Calculated properties

Compound & Space group & Theory & Result \\
\hline
Mn3Ni9Ga4 & P4/mmm & DFT (PBE) & highest spin moment of any atom 3.390 Bohr magnetons \\
ordered Cs1.5Rb0.5LiInBr6 & R3m & rev-vdW-DF2 & hole effective mass (harmonic mean over directions) 1.236 m_e \\